First-principles data

the reaction BH2N(C(CH3)(NCH3))(CH3)* → Me-amd* + BH2* on Ru(10-15), Me-amd: N,N'-dimethylacetamidinate by harmonic transition-state theory on r²SCAN+rVV10//rev-vdW-DF2 (remark: the same calculation in rev-vdW-DF2 missed its lab check on barriers; a lower, chelated state may have been missed) → log10 of the forward rate constant in s⁻¹ (200 °C) 5.4, log10 of the forward rate constant in s⁻¹ (300 °C) 6.9, log10 of the forward rate constant in s⁻¹ (400 °C) 7.9
reaction Ir(C2H4)2(acac)* → Ir(C2H4)2* + acac* on Ir(211) precovered with 7.7 NH per nm², 1.82 nm² cell, acac: acetylacetonate by harmonic transition-state theory on optB88-vdW//rev-vdW-DF2 (remark: the same calculation in rev-vdW-DF2 missed its lab check on clean surfaces' barriers; the barrier may be far too high, as the path may not begin at the reactant's lowest pose; DFT didn't follow the whole path; may be too fast, as any rise to the separated fragments isn't counted) → log10 of the forward rate constant in s⁻¹ (200 °C) -1.4, log10 of the forward rate constant in s⁻¹ (300 °C) 0.8, log10 of the forward rate constant in s⁻¹ (400 °C) 2.3, log10 of the reaction probability per collision from the gas (300 °C, if the layer doesn't block it) -3.6